Computed values

[PET-OMat-S (machine-learned potential)] Ga₃AlP₄ [I2₁2₁2₁], germanium-on-aluminum substitution (Ge(Al)), 1 in 4: substitutional energy = 1.45 eV
[r2SCAN+SOC] CaNiAsN [P4/nmm], barium-on-calcium substitution (Ba(Ca)), 1 in 8: substitutional energy = 0.95 eV
[BEEF-vdW] hexagonal close-packed elemental ruthenium, substitutional antimony (Sb(Ru)), 1 in 36 (remark: doubtful: it includes the strain energy of another functional's geometry): substitutional energy = 0.79 eV
[r2SCAN+D3(BJ)] GaB2P3 [Cm], S substituting for P (site 2 of 6), 1 in 12: substitutional energy = 1.21 eV
[HSE06] Nb₄AsP₃ [Cm], antimony-on-arsenic substitution (Sb(As)) (site 1 of 2), 1 in 4 (remark: doubtful: it includes the strain energy of another functional's geometry): substitutional energy = 1.80 eV
[HSE06] CuPN₂ [I4̄2d], aluminum-on-copper substitution (Al(Cu)), 1 in 8 (remark: doubtful: it includes the strain energy of another functional's geometry): substitutional energy = 3.38 eV
[r2SCAN] NbVMnSe₄ [P1], tellurium-on-selenium substitution (Te(Se)) (next to 1 Mn, 1 Nb and 2 V), 1 in 16 (remark: doubtful: the cells may differ in a second way, such as a distortion that only some of them made, so their differences needn't come from the stated change): substitutional energy = 0.52 eV
[PBEsol] SiO₂ (silicon(IV) oxide) [C2/c], copper-on-silicon substitution (Cu(Si)) (site 1 of 2), 1 in 12: substitutional energy = 10.57 eV
[PBEsol] AcZn₂PN₄ [I4̄2m], arsenic-on-nitrogen substitution (As(N)), 1 in 16: substitutional energy = 2.57 eV
[r2SCAN+rVV10] MnTi₃C₂As₂ [P3m1], nitrogen-on-carbon substitution (N(C)) (next to 3 Mn and 3 Ti), 1 in 8 (remark: doubtful: it includes the strain energy of another functional's geometry): substitutional energy = -1.48 eV
[PBEsol] fcc palladium, substitutional copper (Cu(Pd)), 1 in 27: substitutional energy = -0.25 eV
[SOGGA] Ca₂AgAl₇ [P4̄m2], cadmium-on-silver substitution (Cd(Ag)), 1 in 4 (remark: doubtful: it includes the strain energy of another functional's geometry): substitutional energy = 0.26 eV
[PBEsol] CdHgZn₂Te₄ [Cm], aluminum-on-mercury substitution (Al(Hg)), 1 in 4 (remark: doubtful): substitutional energy = 0.29 eV
[r2SCAN] Ga2AlAsSb2 [P2], Sn substituting for Sb (site 3 of 3), 1 in 8: substitutional energy = 0.89 eV
[r2SCAN+D3(BJ)-ATM] Au₉Ga₂Bi [P6/mmm], zinc-on-gallium substitution (Zn(Ga)), 1 in 6: substitutional energy = -0.10 eV
[HSE06] Sc₂TiSnN [P4/mmm], arsenic-on-nitrogen substitution (As(N)), 1 in 6: substitutional energy = 3.25 eV
[HSE06] Hf₃Ge₂ [P4/mbm], sodium-on-germanium substitution (Na(Ge)), 1 in 12: substitutional energy = 4.99 eV
[r2SCAN] BaIrNiSi2 [I-4m2], Ag substituting for Ir, 1 in 5: substitutional energy = 2.36 eV
[PBEsol] CaTi2O4 [Cmcm], Ga substituting for Ti, 1 in 12: substitutional energy = 3.28 eV
[LDA] YIrAl₄Si₂ [P4/mmm], germanium-on-aluminum substitution (Ge(Al)), 1 in 16 (remark: doubtful: it includes the strain energy of another functional's geometry): substitutional energy = 0.89 eV
[r2SCAN+rVV10] LaIr₃Ni₂ [P6/mmm], palladium-on-nickel substitution (Pd(Ni)), 1 in 12: substitutional energy = 0.23 eV
[BEEF-vdW] Cs₂Mo₃As₃ [P6̄m2], phosphorus-on-arsenic substitution (P(As)) (site 2 of 2), 1 in 12 (remark: doubtful: it includes the strain energy of another functional's geometry): substitutional energy = -0.20 eV
[PBEsol] Ba₂In₃Ga₄Sn [C222], lithium-on-gallium substitution (Li(Ga)) (site 2 of 3), 1 in 12: substitutional energy = -0.13 eV
[MACE-MPA-0 (machine-learned potential)] Ca2RhPdN [P4/mmm], C substituting for N, 1 in 6: substitutional energy = 1.18 eV
[PBEsol] enargite-type Cu₃SbS₄, magnesium-on-copper substitution (Mg(Cu)) (site 1 of 2), 1 in 12: substitutional energy = -1.66 eV
[HSE06] alpha-elemental tin, substitutional yttrium (Y(Sn)), 1 in 32 (remark: doubtful): substitutional energy = 0.92 eV
[optPBE-vdW] 6H-barium ruthenium trioxide [P6₃/mmc], yttrium-on-barium substitution (Y(Ba)) (site 1 of 2), 1 in 6: substitutional energy = -0.90 eV
[r2SCAN+SOC] Zr₃GeN₂ [P6₃/mmc], hafnium-on-zirconium substitution (Hf(Zr)) (3-fold site), 1 in 18 (remark: doubtful: it includes the strain energy of another functional's geometry): substitutional energy = 0.20 eV
[PET-OMAD-S (machine-learned potential)] CdGeN₂ (cadmium germanium nitride) [I4̄2d], gallium-on-cadmium substitution (Ga(Cd)), 1 in 10: substitutional energy = -0.96 eV
[MS-B86bl] ScZr₄N₄ [I4/m], yttrium-on-scandium substitution (Y(Sc)), 1 in 4 (remark: doubtful: it includes the strain energy of another functional's geometry): substitutional energy = 0.47 eV
[PET-OMat-S (machine-learned potential)] Zr₃VN₄ [R3̄m], cobalt-on-vanadium substitution (Co(V)), 1 in 4: substitutional energy = 2.16 eV
[r2SCAN] Mg₃HfIn₄ [C2/m], tin-on-indium substitution (Sn(In)), 1 in 16: substitutional energy = 0.12 eV